* rhombohedral Cu3Ni2Ru2 [R3m], (11-20) surface plane, 5.1 Å thin film: r2SCAN meta-GGA (remark: doubtful: the cells may be in different spin or electronic states, so their differences needn't come from the stated change) surface energy γ 2.37 J/m^2